Simulation summary

Calculations on a free-standing 2D crystal of epsilon-InSe (2 monolayers) with PBE+D3(BJ) yield a cleavage energy of 0.32 J m-2.
With r2SCAN+D3(BJ), we obtain for a free-standing 2D crystal of monoclinic Hf4Se10Zr (space group C2/m, #12) (2 monolayers) a cleavage energy of 0.37 J m-2.